Simulation summary

orthorhombic Bi3La (space group Cmcm, No. 63) was studied in r²SCAN+rVV10, where its interband ε2 (0.5 eV) equals 97, its interband ε2 (0.75 eV) equals 54, its interband ε2 (1 eV) equals 40, its interband ε2 (1.25 eV) equals 30, its interband ε2 (1.5 eV) equals 22 and its interband ε2 (2 eV) equals 15. tetragonal CuNi5Sb2 (space group I4/mmm, No. 139) was studied in r²SCAN, where its interband ε2 (0.5 eV) equals 38, its interband ε2 (0.75 eV) equals 30, its interband ε2 (1 eV) equals 29, its interband ε2 (1.25 eV) equals 38, its interband ε2 (1.5 eV) equals 29 and its interband ε2 (2 eV) equals 15. Within r²SCAN, wilkmanite (Ni3Se4) is found to have an interband ε2 (0.5 eV) of 67, an interband ε2 (0.75 eV) of 38, an interband ε2 (1 eV) of 32, an interband ε2 (1.25 eV) of 30, an interband ε2 (1.5 eV) of 29 and an interband ε2 (2 eV) of 18. hexagonal AlV4C2S (space group P-6m2, No. 187) was studied in r²SCAN, where its interband ε2 (0.5 eV) equals 50, its interband ε2 (0.75 eV) equals 53, its interband ε2 (1 eV) equals 39, its interband ε2 (1.25 eV) equals 33, its interband ε2 (1.5 eV) equals 24 and its interband ε2 (2 eV) equals 16. Within r²SCAN, monoclinic AgAc4O7 (space group C2/m, No. 12) is found to have an interband ε2 (0.5 eV) of 0.00, an interband ε2 (0.75 eV) of 0.00, an interband ε2 (1 eV) of 0.00, an interband ε2 (1.25 eV) of 0.00, an interband ε2 (1.5 eV) of 0.10 and an interband ε2 (2 eV) of 0.44. Within r²SCAN, Zr2Co3Pt (space group R-3m) is found to have an interband ε2 (3 eV) of 16 and an interband ε2 (5 eV) of 9.5. Within r²SCAN+rVV10, tetragonal Sn4As2P (space group I-42m, No. 121) is found to have an interband ε2 (3 eV) of 16 and an interband ε2 (5 eV) of 8.4. cubic AlCo4Ti (space group F-43m, No. 216) was studied in r²SCAN, where its interband ε2 (3 eV) equals 18 and its interband ε2 (5 eV) equals 8.4. Within r²SCAN+rVV10, Ca8NiCu2 (space group C2/m) is found to have an interband ε2 (3 eV) of 3.1 and an interband ε2 (5 eV) of 2.2. tetragonal Pt4YLaGe4 (space group P4mm, No. 99) was studied in r²SCAN, where its interband ε2 (0.5 eV) equals 54, its interband ε2 (0.75 eV) equals 46, its interband ε2 (1 eV) equals 30, its interband ε2 (1.25 eV) equals 23, its interband ε2 (1.5 eV) equals 18 and its interband ε2 (2 eV) equals 12. cubic Zn2AgY (space group Fm-3m, No. 225) was studied in r²SCAN, where its interband ε2 (0.5 eV) equals 20, its interband ε2 (0.75 eV) equals 29, its interband ε2 (1 eV) equals 30, its interband ε2 (1.25 eV) equals 25, its interband ε2 (1.5 eV) equals 21 and its interband ε2 (2 eV) equals 13. Within r²SCAN, BaNi2Ir (space group R-3m) is found to have an interband ε2 (3 eV) of 11 and an interband ε2 (5 eV) of 4.7. Within r²SCAN, tetragonal AuIr3Y4 (space group P4/mmm, No. 123) is found to have an interband ε2 (3 eV) of 9.1 and an interband ε2 (5 eV) of 10. monoclinic Y6Te3Se2S (space group C2/m, No. 12) was studied in r²SCAN+rVV10, where its interband ε2 (0.5 eV) equals 43, its interband ε2 (0.75 eV) equals 22, its interband ε2 (1 eV) equals 24, its interband ε2 (1.25 eV) equals 17, its interband ε2 (1.5 eV) equals 15 and its interband ε2 (2 eV) equals 9.3. cubic AlIrV2 (space group F-43m, No. 216) was studied in r²SCAN, where its interband ε2 (0.5 eV) equals 38, its interband ε2 (0.75 eV) equals 9.5, its interband ε2 (1 eV) equals 5.4, its interband ε2 (1.25 eV) equals 3.7, its interband ε2 (1.5 eV) equals 9.1 and its interband ε2 (2 eV) equals 21. tetragonal SnIn2Lu (space group P4/mmm, No. 123) was studied in r²SCAN, where its interband ε2 (0.5 eV) equals 97, its interband ε2 (0.75 eV) equals 71, its interband ε2 (1 eV) equals 40, its interband ε2 (1.25 eV) equals 28, its interband ε2 (1.5 eV) equals 25 and its interband ε2 (2 eV) equals 25. trigonal GaIn2Ag4 (space group P3m1, No. 156) was studied in r²SCAN, where its interband ε2 (0.5 eV) equals 123, its interband ε2 (0.75 eV) equals 75, its interband ε2 (1 eV) equals 47, its interband ε2 (1.25 eV) equals 35, its interband ε2 (1.5 eV) equals 24 and its interband ε2 (2 eV) equals 15. Within r²SCAN, monoclinic Ti3NS3 (space group P21/m, No. 11) is found to have an interband ε2 (3 eV) of 7.4 and an interband ε2 (5 eV) of 9.4. Within r²SCAN, monoclinic Au3Pd4Ti2 (space group C2/m, No. 12) is found to have an interband ε2 (3 eV) of 33 and an interband ε2 (5 eV) of 5.3. tetragonal Sn4Rh (space group I41/acd, No. 142) was studied in r²SCAN, where its interband ε2 (0.5 eV) equals 73, its interband ε2 (0.75 eV) equals 62, its interband ε2 (1 eV) equals 43, its interband ε2 (1.25 eV) equals 38, its interband ε2 (1.5 eV) equals 34 and its interband ε2 (2 eV) equals 31. tetragonal Ni2MnCr (space group I4/mmm, No. 139) was studied in r²SCAN, where its interband ε2 (3 eV) equals 22 and its interband ε2 (5 eV) equals 6.7. Within r²SCAN, Ca3Ni7C2 (space group R-3m) is found to have an interband ε2 (0.5 eV) of 83, an interband ε2 (0.75 eV) of 36, an interband ε2 (1 eV) of 30, an interband ε2 (1.25 eV) of 28, an interband ε2 (1.5 eV) of 25 and an interband ε2 (2 eV) of 15. Within r²SCAN, Sc2PdAl8 (space group P4/mmm) is found to have an interband ε2 (3 eV) of 17 and an interband ε2 (5 eV) of 9.2. Within r²SCAN, orthorhombic NiSc4Ge3 (space group Pmm2, No. 25) is found to have an interband ε2 (0.5 eV) of 54, an interband ε2 (0.75 eV) of 48, an interband ε2 (1 eV) of 28, an interband ε2 (1.25 eV) of 22, an interband ε2 (1.5 eV) of 22 and an interband ε2 (2 eV) of 14. Within r²SCAN, orthorhombic Ir5Ti (space group Cmmm, No. 65) is found to have an interband ε2 (0.5 eV) of 115, an interband ε2 (0.75 eV) of 76, an interband ε2 (1 eV) of 67, an interband ε2 (1.25 eV) of 50, an interband ε2 (1.5 eV) of 45 and an interband ε2 (2 eV) of 40. orthorhombic Sn7Pt2La3 (space group Cmmm, No. 65) was studied in r²SCAN, where its interband ε2 (3 eV) equals 15 and its interband ε2 (5 eV) equals 7.7. Within r²SCAN, AcCdSi (space group Imma) is found to have an interband ε2 (3 eV) of 15 and an interband ε2 (5 eV) of 6.6. Within r²SCAN, rhombohedral La2NCl (space group R-3m, No. 166) is found to have an interband ε2 (0.5 eV) of 29, an interband ε2 (0.75 eV) of 24, an interband ε2 (1 eV) of 30, an interband ε2 (1.25 eV) of 25, an interband ε2 (1.5 eV) of 15 and an interband ε2 (2 eV) of 4.7. orthorhombic SnZnCuHf (space group Pmmm, No. 47) was studied in r²SCAN, where its interband ε2 (0.5 eV) equals 18, its interband ε2 (0.75 eV) equals 19, its interband ε2 (1 eV) equals 20, its interband ε2 (1.25 eV) equals 20, its interband ε2 (1.5 eV) equals 18 and its interband ε2 (2 eV) equals 19. Within r²SCAN, Ca3PdAu8 (space group R3m) is found to have an interband ε2 (3 eV) of 6.7 and an interband ε2 (5 eV) of 4.7. tetragonal AuMg2LaGe (space group I4mm, No. 107) was studied in r²SCAN, where its interband ε2 (0.5 eV) equals 15, its interband ε2 (0.75 eV) equals 11, its interband ε2 (1 eV) equals 38, its interband ε2 (1.25 eV) equals 25, its interband ε2 (1.5 eV) equals 27 and its interband ε2 (2 eV) equals 26. PtBiAs (space group P213) was studied in r²SCAN, where its interband ε2 (0.5 eV) equals 27, its interband ε2 (0.75 eV) equals 39, its interband ε2 (1 eV) equals 26, its interband ε2 (1.25 eV) equals 37, its interband ε2 (1.5 eV) equals 33 and its interband ε2 (2 eV) equals 32.